Computed values

amorphous In-Zn oxide (In:Zn = 5:1), In atom (with a share of the trapped electrons; neighbours O at 2.12, 2.15 and 2.18 Å; nearest metal Zn at 2.76 Å; 1.23 Å from the defect) at an O vacancy (charge 0; the missing O was bonded to 2 In and 1 Zn; nearest metals In at 1.2 Å, In at 2.1 Å, Zn at 2.2 Å, Zn at 3.1 Å and In at 3.4 Å) | LAK ΔSCF on r2SCAN geometries (remark: not checked against measurements; a learned potential made the glass) | In 3d binding energy relative to the average for indium in the defect-free film: -0.04 eV